Calculated properties

Formula & Symmetry & Theory & Remark & MnFe2PtPd2–CrFe2PtPd2 mixing energy (C2/m endmembers as reference) [meV per atom] \\
\hline
MnCrFe4Pt2Pd4 & #2 & r²SCAN & doubtful: it includes the strain energy of another functional's geometry & 1.872 \\